First-principles data

Calculations on F on O's site next to Hf on Y's site in cubic Y2O3 (Ia-3) (charge -2, spin 1, on the Y site with 6 O at a mean 2.28 Å, about C1 symmetry, nucleus: F with 4 Y at 2.28 to 2.43 Å and 3 O at 2.56 to 2.61 Å, part of the defect, 4.16 Å from the atom with the most spin) with r²SCAN on HSE06 geometries yield an integrated spin magnetization in the atom's Voronoi volume of 0.028 electrons. With r²SCAN+rVV10, we obtain for a 4-atom Mg cluster adsorbed on Si(111) whose top Si atoms each carry one CH$_{3}$ (prior to any reaction with the substrate) (remark: this method missed its lab check) a flat-lying to heaped or upright conversion energy of -0.63 eV. Calculations on the reaction PH2* → PH* + H* (decomposition of an adsorbed fragment; the group's H moves to a surface Ge atom that is two bonds from its site, and its P atom bonds to a surface Ge atom that is two bonds from its site) at the two atoms of one dimer (Ge-PH2 and Ge-H) on otherwise clean Ge (001)-2×1 surface with +1.5% in-plane lattice strain (A = 2.64 nm² per surface cell) with RPBE//r²SCAN+rVV10 (remark: not checked against measurements; a state with two lone dangling bonds may have a lower, spin-polarized form) yield a reaction energy of 0.74 eV. Calculations on a single Re adatom on Rh(100) with transition-state theory on RPBE with r²SCAN+rVV10's prefactor (remark: the same calculation in r2SCAN+rVV10 missed its lab check on barriers; the adatom is metastable, as it's lower once it enters or rearranges the surface) yield a surface-diffusion hop rate per path, lowest-barrier direction, 25 °C of 6.4e-14 s⁻¹, a surface-diffusion hop rate per path, lowest-barrier direction, 100 °C of 9.2e-09 s⁻¹, a surface-diffusion hop rate per path, lowest-barrier direction, 250 °C of 0.0070 s⁻¹ and a surface-diffusion hop rate per path, lowest-barrier direction, 400 °C of 13 s⁻¹. With PBE0-D3(BJ)//ωB97X-D3(BJ), we obtain for the gas-phase dissociative electron attachment e⁻ + V(NtBu)H3 → V(NtBu)H2⁻ + H (remark: not checked against measurements) a minimum energy thermochemically required for the reaction at 0 K of 0.56 eV. Calculations on a Si atom (in H6NSi3; bonded to 2 H and N, and to 3 Pd of the surface; one of 3 alike) of reacted trisilylamine (split into H6NSi3 (on Pd) and 3 × H (on Pd)) on bare Pd(111) (coverage 0.95 per nm²) with r²SCAN ΔSCF on r²SCAN+rVV10 geometries (remark: its lab check passed, but had no case like this; other products may be lower) yield a binding energy of the Si 2p3/2 photoemission line (zero at the Fermi level, calibrated using one measured line) of 100.16 eV. Calculations on Mo on Hf's site in 1T-HfS2 (P-3m1) with G₀W₀@r²SCAN + r²SCAN+rVV10 relaxation energies (remark: less sure for a partly filled d or f shell; a charge may not be stable; a doubtful quasiparticle; not converged with the cell's size; not checked against measurements) yield a charge-state transition level (2+/+) referenced to the VBM of 0.39 eV. Calculations on substitutional osmium on the nitrogen site in titanium nitride (TiN) (Fm$\bar{3}$m) (element-rich limits at μ$_{i}$ = μ$_{i}$(pure element) or where a vacancy formation energy reaches zero, other compounds neglected) with optB86b-vdW on r²SCAN geometries (remark: not checked against measurements) yield a dissolution energy of Os from bulk Os (Ti-rich) of 6.55 eV and a dissolution energy of Os from bulk Os (N-rich) of 9.06 eV. Calculations on the ligand transfer F* + SiCl3(CH3) → Cl* + SiFCl2(CH3), which hands Cl to a top Al atom (originally bonded to 5 F) on α-AlF3(01-12) at its fivefold site (1.92 nm² cell) with ωB97M-V//r²SCAN+rVV10 (remark: not checked against measurements) yield an energy of adsorption before the reaction step (negative if bound) of -0.84 eV and a ΔE from separated reactants to adsorbed products, prior to desorption of -0.83 eV. Calculations on the dissociation step N$_{2}$H$_{4}$(ad) → 2 NH$_{2}$(ad) on Ru(10$\bar{1}$5) initially covered with 1.8 × 10¹⁴ acac per cm² (1.69 nm² cell, acac: acetylacetonate) with r²SCAN+rVV10//rev-vdW-DF2 (remark: the same calculation in rev-vdW-DF2 missed its lab check on clean surfaces' barriers; any barrier to entering the layer is left out) yield an apparent activation barrier, referenced to the gas-phase reactant of -2.28 eV. With r²SCAN on PBEsol geometries, we obtain for randomly placed Cr atoms on W sites in W (Im-3m) (6.0 per 100 lattice sites) a rough proportion of the projected density of states (PDOS) at the Fermi energy due to tungsten of 88 % and a rough proportion of the projected density of states (PDOS) at the Fermi energy due to chromium of 12 %. With r²SCAN on r²SCAN+rVV10 geometries, we obtain for a surface Cu atom (bonded to 8 Cu, and to 2 C of the adsorbate; 0.2 Å above the adsorbate-free surface's top heavy atom) beside intact adsorbed hexafluoroacetylacetone (enol) on Cu(100) (clean surface) (surface coverage 0.99 nm⁻²) a ground-state Bader charge of Cu of 0.14 e and an atoms-in-molecules (AIM) charge on Cu with the core vacancy present and its charge counted of 0.62 e. Calculations on an N atom (in C11H24HfN3; bonded to H, 2 C and Hf; donating an H bond to O) of reacted HfCp(NMe2)3 (split into C9H17HfN2 (on O) and C2H7N (with H from the slab, with no bond to the surface)) on amorphous HfO2 with 6.7 OH per nm² (coverage 0.84 per nm²) with HSE06 ΔSCF on r²SCAN+rVV10 geometries (remark: not checked against measurements; one small patch, and a learned potential made the glass; other products may be lower) yield a core-level N 1s binding-energy shift relative to N bonded to 2 C and Hf in gaseous HfCp(NMe2)3, a mean over 3 such atoms of 0.64 eV. Calculations on an O atom (bonded to 3 Ga; 3.97 Å from the defect) at an O vacancy (charge +2; the missing O was bonded to 4 Ga; nearest metals Ga at 2.1 Å, Ga at 2.2 Å, Ga at 2.3 Å, Ga at 2.5 Å and Ga at 3.4 Å) in amorphous Ga$_{2}$O$_{3}$ (a-Ga$_{2}$O$_{3}$) with DFT-r2SCAN (remark: not checked against measurements; a learned potential made the glass; without the cell's charged background, about 0.2 eV higher per unit of positive charge; with the core hole its sign may differ) yield an O 1s binding energy shift in the initial-state approximation, relative to the O mean in the pristine film of 0.38 eV and a defect-induced initial-state shift in the O 1s binding energy of the same atom of 0.50 eV. Calculations on a nonpolar o-phase (Pbcn) Hf$_{0.5}$Zr$_{0.5}$O$_{2}$ (011) film with 8 layers of metal ions and vacuum on both sides (4.9 x 5.7 x 5.2 Å reference cell for hkl, interleaved Hf and Zr planes, top and bottom surfaces each with 3 H$_{2}$O adsorbed per 38 Å² cell) with PBEsol on r²SCAN+rVV10 geometries (remark: the same calculation in r2SCAN+rVV10 missed its lab check) yield an E$_{surf}$ (mean of both faces, relative to the crystal and free H2O at 0 K) of -0.2 J m⁻² and a total-energy change on adsorption per H$_{2}$O added to the pristine slab (negative if stabilizing) of -1.425 eV. Calculations on Al substituted on the Si site at the CoSi$_{2}$ (fluorite) Σ3 (112)[1$\bar{1}$0] symmetric tilt boundary (GB solute coverage = 2.89 atoms nm⁻²) with DFT-r2SCAN yield a minimum Al–Co separation of 2.35 Å, a minimum Al–Si separation of 2.52 Å, a q$_{Bader}$(Al solute) of 2.18 e and a solute-induced expansion normal to the boundary (relative to the clean boundary) of 0.02 Å. With DFT-HSE06, we obtain for a complex of a vacancy on the oxygen sublattice and substitutional indium on the zinc site in zinc oxide (ZnO) (N↑ − N↓ equivalent to 0 μB at q = +3 and 1 μB at q = +2, higher-lying local minimum at q = +3) (remark: one charge is never the lowest (negative U); the pair isn't bound at some charges; one vibration describes it poorly; such barriers missed their lab check, and real ones can be far lower) a nonradiative electron capture barrier in the Marcus approximation, charge state +3 before capture of 0.17 eV, a hole capture barrier E$_{b}$ (classical, CCD, initial charge state q = +2) of 0.10 eV and an activation barrier for capture of a hole at charge +2, Marcus model of 0.10 eV. With r²SCAN+rVV10, we obtain for polar orthorhombic (Pca21) HfO2 with Se on 3.12% of the anion sites (stress-free, Hf32O62Se2 cell, uniform polarization reversal through the tetragonal structure) (remark: this method missed its lab check; the tetragonal structure is distorted; real films switch at far lower fields) an intrinsic E$_{c}$ from the steepest slope of the path (forward) of 16.5 MV/cm and an ideal coercive field from the steepest point of the switching energy profile, backward of 25.0 MV/cm. Calculations on an orthorhombic (Pca2_1) Hf$_{0.5}$Zr$_{0.5}$O$_{2}$(001) ferroelectric capacitor with W(110) electrodes at zero bias (8 cation planes thick, ordered alloy, bcc W strained to fit the film, abrupt single-domain model, polarization counted from cubic fluorite, with Hf in place of all the outermost cations at its top interface, polarized toward the top interface, at the interface that the polarization points toward) with r²SCAN+rVV10 (remark: not checked against measurements) yield an interplanar distance from the film's interfacial cation layer to the nearest electrode plane of 2.54 Å, a first-layer buckling of the electrode of 0.35 Å, a Bader charge per unit area of the electrode half nearer the interface of -0.19 e/nm², an average atoms-in-molecules (AIM) charge q(O) of the film's outermost oxygen of -1.26 e and a max. height of film O above the film's terminating cation layer of 0.86 Å. Calculations on the protolytic elimination of HCl from SiHCl(OH)$_{2}$ + H$_{2}$O to form SiH(OH)$_{3}$ in the gas phase with CCSD(T)//ωB97X-D3(BJ) (remark: the same calculation in ωB97M-V missed its lab check on activation energies) yield an enthalpy barrier at 298 K with respect to the free reactants on the singlet potential energy surface of 61.7 kJ/mol. With LAK on r²SCAN geometries, we obtain for an In atom (bonded to 5 O; to 6 O without the defect; 2.57 Å from the defect) at an O vacancy holding two H (charge +2; as one H on metal and a hydroxyl; the missing O was bonded to 2 In and 2 Ga; nearest metals Ga at 1.8 Å, Ga at 1.9 Å, In at 2.7 Å, In at 3.2 Å and Ga at 3.5 Å) in amorphous indium gallium oxide with an atomic In:Ga ratio of 2:1 (remark: such values missed their lab check, which had only other elements; a learned potential made the glass; includes a lasting rearrangement of the glass) a C_Q(¹¹⁵In) of 311 MHz. With DD-r²SCAN, we obtain for a complex of substitutional calcium on the aluminum site and substitutional carbon on the oxygen site in α-alumina (ground-state configuration in each charge state) (remark: the pair may not be bound; the supercell may bias an open shell's anisotropy; not checked against measurements) a linear strain dependence of the formation energy under in-plane biaxial tension on (001), defect charge -2, Fermi level pinned at the valence band edge of -804 meV/%, a strain derivative of the defect formation energy for uniaxial stress along [100] (tensile strain positive), charge state -2, E$_{F}$ at the VBM, minimum over defect orientations of -297 meV/% and an upper limit over orientations of the formation energy vs. tensile strain slope, uniaxial stress along [100], charge -2, Fermi energy at the valence band edge of -274 meV/%. With ωB97M-V/SMD//B3LYP-D4, we obtain for the third transition state in the aqueous oxidation of the In-N bond of InCl2(H2O)-NH2 (a cluster model of InN) by Br2 (3 further explicit waters, etchant at 1 mol/L, multistep oxidation; at this point: In-Br forms) a WBI of the In–N bond to the leaving group of 0.31, an IAO-derived charge of the indium center of 1.27 e, a charge of the departing N atom in the intrinsic atomic orbital basis of -0.70 e and a WBI(In–Br, forming) of 0.12. With rev-vdW-DF2, we obtain for the band of the rock of CH2 bonded to C and N (mixed with the rock of CH3 bonded to C; 2 modes per cell) at the reacting site after the step Si-H* + Hf(NEtMe)4 → Si-Hf(NEtMe)3* + HNEtMe on H-passivated Si$_{0.5}$Ge$_{0.5}$(100)-2×1 surface with one H atom per dimer atom (in-plane cell area of 1.2 nm²) (remark: one random arrangement of the alloy; the product may have lower forms) an intensity-weighted mean harmonic frequency of 778 cm⁻¹. Calculations on tungsten carbide (WC) (P$\bar{6}$m2) (WC-type crystal, [2$\bar{1}$$\bar{1}$0] shear loading on (0001), cell otherwise free to relax) with DFT-r2SCAN yield a d(W–C) of the most stretched bond at shear strain γ = 0% of 2.199 Å, a d(W–C) of the most stretched bond at shear strain γ = 1.4% of 2.213 Å, a d(W–C) of the most stretched bond at shear strain γ = 3.5% of 2.234 Å, a d(W–C) of the most stretched bond at shear strain γ = 7% of 2.272 Å, a d(W–C) of the most stretched bond at shear strain γ = 10.5% of 2.314 Å and a d(W–C) of the most stretched bond at shear strain γ = 14% of 2.359 Å. With DFT-HSE06, we obtain for a complex of a vacancy on the gallium sublattice and substitutional phosphorus on the nitrogen site in gallium nitride (GaN) (net magnetization 1 μB (q = 0), 0 μB (q = -1)) (remark: the same atoms are lower as another defect; it has rearranged away from the named sites; one charge would lose its carrier to a band; such energies were too low in their lab check) a vertical defect-to-conduction-band transition energy, initial charge -1 of 1.99 eV and a photon energy of vertical emission on hole capture at charge -1, if radiative of 1.22 eV. Calculations on a hydroxyl's O at interstitial H (charge +1) in amorphous InGaZnO$_{4}$ with a low mass density of 5.24 g cm⁻³ with r²SCAN with half a core hole (remark: such values missed their lab check; a learned potential made the glass; some sites aren't minima in HSE06; some sites include a lasting rearrangement of the glass) yield an average defect-induced shift in the spectral centroid of the O K edge, same atom with and without the defect, for the 3 absorbing sites bonded to 3 Zn of 1.55 eV. With PBEsol on r²SCAN+rVV10 geometries, we obtain for perovskite-structured GdScO$_{3}$ ((111) epilayer with -2% biaxial strain, sp. gr. P21/c, pseudocubic a ≤ b ≤ c) (remark: not checked against measurements) an average Born effective charge of Gd along the a axis of 3.53 e, a mean Born effective charge Z*$_{bb}$ of Gd of 4.05 e, a mean Born effective charge Z*$_{cc}$ of Gd of 4.05 e, an average Born effective charge of Sc along the a axis of 3.96 e, a mean Born effective charge Z*$_{bb}$ of Sc of 4.09 e and a mean Born effective charge Z*$_{cc}$ of Sc of 4.09 e. With r²SCAN+rVV10, we obtain for one triplet O2 molecule in amorphous Y2Si2O7 (at one cell's lowest site, centred 2.42 Å from the nearest atom of the undisturbed glass, closest contact O to O 2.53 Å) (remark: not checked against measurements; a learned potential made the glass; the search can miss sites where the gas takes an electron or reacts) a dissolution energy (referenced to the free gas, negative if favorable) of 0.21 eV and a ZPE correction to E$_{sol}$ of 0.05 eV. Calculations on a Zn atom (bonded to 5 O; 3.97 Å from the defect) at an O vacancy (charge 0; the missing O was bonded to 3 Ga; nearest metals Ga at 1.4 Å, Ga at 1.7 Å, Ga at 2.4 Å, Zn at 3.4 Å and Zn at 3.7 Å) in amorphous Ga-Zn oxide (Ga:Zn = 1:2) with DFT-r2SCAN (remark: not checked against measurements; a learned potential made the glass; includes a lasting rearrangement of the glass; with the core hole its sign may differ) yield a Zn 1s binding energy shift in the initial-state approximation, relative to the Zn mean in the pristine film of 0.10 eV and a defect-induced initial-state shift in the Zn 1s binding energy of the same atom of 0.04 eV. With HSE06 ΔSCF on r²SCAN+rVV10 geometries, we obtain for a surface O atom (bonded to 2 La, and to Ti of the adsorbate; level with the adsorbate-free surface's top heavy atom; one of 2 alike) beside the adsorbed product of the step O-H* + O-Ti(NMe2)3* → (O)2Ti(NMe2)2* + HNMe2 (earlier: Ti(NMe2)4 binds at O-H and loses NMe2 as HNMe2) on hydroxyl-terminated hexagonal La$_{2}$O$_{3}$(0001) with a surface OH density of 10.0 nm⁻² (surface coverage 0.83 nm⁻²) (remark: its lab check passed, but had no case like this; one of several forms of this termination; the surface is metastable, as it has a lower form; the product may have lower forms; a little less sure, as it converged slowly) an O 1s core ionization energy (relative to the vacuum level of the surface with no adsorbate, calibrated using one experimental peak) of 533.11 eV. Calculations on antipolar Pbca-Hf$_{0.5}$Zr$_{0.5}$O$_{2}$ with 12.5% of the host cations replaced by gadolinium and 3.12% of the oxygen sites left vacant to compensate (in-plane lattice fixed to the polar phase's (001) plane at -2% biaxial strain, most stable orientation of this phase, one Hf$_{14}$Zr$_{14}$Gd$_{4}$O$_{62}$ special quasirandom structure) with r²SCAN+rVV10 (remark: not checked against measurements; 4f levels left out) yield a calculated band gap (counting any defect levels) of 4.2 eV.